First-principles data

According to DD-PBE0 on HSE06 geometries, Ga on Si's site next to a vacancy of Si in diamond cubic Si in Fd-3m (charge -1, spin 1, about C3v symmetry, nucleus: Si with 3 Si at 2.37 Å, with the most spin, mean of 3 alike) (remark: the isotropic part lacks core polarization) has an isotropic HFCC of ²⁹Si of -208 MHz and an A_dip(²⁹Si) (A∥ = A_iso + 2A_dip) of -17.5 MHz.
At the r²SCAN on HSE06 geometries level, Ti on Si's site in 4H-SiC in P63mc (4H polytype, charge -1, spin 1/2, on the quasi-cubic site of Si, about C1 symmetry, nucleus: Si with 4 C at 1.83 to 1.90 Å, 3.15 Å from the atom with the most spin) (remark: not fully relaxed; sensitive to the k-mesh; the isotropic part lacks core polarization) shows an isotropic HFCC of ²⁹Si of -22.8 MHz and an A_dip(²⁹Si) (A∥ = A_iso + 2A_dip) of -1.20 MHz.
According to DD-PBE0 on HSE06 geometries, a Nᵢ center in β-trisilicon tetranitride (charge +2, spin 1/2, about Cs symmetry, nucleus: Si with 4 N at 1.67 to 1.94 Å, 2.68 Å from the atom with the most spin) (remark: the isotropic part lacks core polarization) has an isotropic HFCC of ²⁹Si of -37.5 MHz and an A_dip(²⁹Si) (A∥ = A_iso + 2A_dip) of -7.33 MHz.
At the r²SCAN on HSE06 geometries level, an Oᵢ center in quartz (silicon(IV) oxide) in P3₂21 (charge +1, spin 1/2, about C1 symmetry, nucleus: Si with 4 O at 1.58 to 1.77 Å, 2.65 Å from the atom with the most spin) (remark: the isotropic part lacks core polarization) shows an isotropic HFCC of ²⁹Si of 15.3 MHz and an A_dip(²⁹Si) (A∥ = A_iso + 2A_dip) of -0.47 MHz.